formula; space group; case; functional; result
CuPdF4; P21/c; -; r2SCAN; volume 13.1 A^3/atom
NaSr2AlP3 (sodium strontium aluminum phosphide); C2/m, no. 12; at 600 K; r2SCAN; "lattice thermal conductivity along the a axis within a single 100 nm grain 0.61 W m⁻¹ K⁻¹; κL along b in a single 100 nm grain 0.75 W m⁻¹ K⁻¹; grain-interior phonon thermal conductivity parallel to c at 100 nm grain size 0.62 W m⁻¹ K⁻¹"
Ca5Ga6O14 (calcium gallium oxide); Cmc2_1, no. 36; at 600 K; r2SCAN; "lattice thermal conductivity along the a axis within a single 100 nm grain 1.5 W m⁻¹ K⁻¹; κL along b in a single 100 nm grain 1.4 W m⁻¹ K⁻¹; grain-interior phonon thermal conductivity parallel to c at 100 nm grain size 1.4 W m⁻¹ K⁻¹"
tantala (Ta2O5); C2, no. 5; holes; r2SCAN with spin–orbit coupling; "Seebeck coefficient α for a doping density of 1e+18/cm³ at 900 K 773 μV K⁻¹; Seebeck coefficient α for a doping density of 1e+19/cm³ at 900 K 575 μV K⁻¹; Seebeck coefficient α for a doping density of 1e+20/cm³ at 900 K 379 μV K⁻¹; Seebeck coefficient α for a doping density of 1e+21/cm³ at 900 K 202 μV K⁻¹"